First-principles data

m-ZrO2, C dopant on an O site (C_{O}), charge +2, spin 1, on the O site with 3 Zr at a mean 2.09 Å, about C1 symmetry, nucleus: Zr with 6 O at 2.03 to 2.32 Å and 1 C at 2.44 Å, 2.44 Å from the atom with the most spin / HSE06 (remark: this charge is never the stable one; the ground state is unsure; the isotropic part is numerically unsure by about 3 MHz; the isotropic part lacks core polarization) / zirconium-91 principal hyperfine coupling (smallest in magnitude) -20.9 MHz / intermediate-magnitude principal value of the ⁹¹Zr hyperfine tensor -21.3 MHz / zirconium-91 principal hyperfine coupling (largest in magnitude) -37.4 MHz